Simulation summary

Calculations on CH3C(CH)CHC(CH2)CH3 adsorbed on the Ru(10-15) surface precovered with 13.3 × 10^14 O atoms/cm² (A = 1.35 nm²) with r²SCAN+rVV10//rev-vdW-DF2 (remark: the same calculation in rev-vdW-DF2 missed its lab check on clean surfaces; the layer rearranges into a higher form than its reference, and a lower one may exist; the search may have missed a lower arrangement of the layer) yield a formation energy (against CH4(g) and H2(g)) of 7.25 eV and a change in adsorption energy from the clean surface (positive if weaker) of 2.65 eV. With RPBE//rev-vdW-DF2, we obtain for SiHCl2 adsorbed on a Ni/Si-terminated NiSi(111) slab already carrying 1.3 iPr-amd per nm² (1.54 nm² cell, iPr-amd: N,N'-diisopropylacetamidinate) (remark: the same calculation in rev-vdW-DF2 missed its lab check on clean surfaces) a formation energy (against HCl(g), SiH4(g) and H2(g)) of -1.24 eV. With optB88-vdW//rev-vdW-DF2, we obtain for atomic H on F-precovered Rh(111) (9.9 F/nm²) (A = 1.01 nm²) (remark: the same calculation in rev-vdW-DF2 missed its lab check on clean surfaces) a formation energy (against H2(g)) of -0.27 eV and a change in adsorption energy from the clean surface (positive if weaker) of 0.19 eV. With rev-vdW-DF2, we obtain for adsorbed cyclo-CCHCHCHCHCH on the (100) surface of iridium (remark: this method missed its lab check) a formation energy (against CH4(g) and H2(g)) of 4.56 eV. Calculations on interstitial In near the interface of a-SiO2 on a-InGaZnO4 (interface model 2) (5.1 Å into the amorphous InGaZnO4 from interface 1, bonded to 5 O at charge +3, Fermi level at the VBM of amorphous InGaZnO4, against tetragonal In) with HISS (remark: one site in one model; includes a wider rearrangement of the stack; the defect moves or rebonds away from this site; not converged with the cell's size; an unsure charge correction; a hybrid's energy for a metal is a doubtful reference; not checked against measurements) yield a formation energy (charge +3) of -8.60 eV. Calculations on adsorbed cyclo[CH2CH2CHCHCH] on the Al-terminated Ni2Al3(10-11) surface with r²SCAN+rVV10//rev-vdW-DF2 (remark: the same calculation in rev-vdW-DF2 missed its lab check) yield a formation energy (against CH4(g) and H2(g)) of 4.19 eV. Calculations on HCO(ads) on N(CH3)2-precovered Mo(321) with a N(CH3)2 areal density of 3.6 × 10^14 cm⁻² (A = 1.11 nm²) with rev-vdW-DF2 (remark: this method missed its lab check on clean surfaces) yield a formation energy (against CH4(g), H2O(g) and H2(g)) of 0.33 eV and a change in adsorption energy from the clean surface (positive if weaker) of 0.14 eV.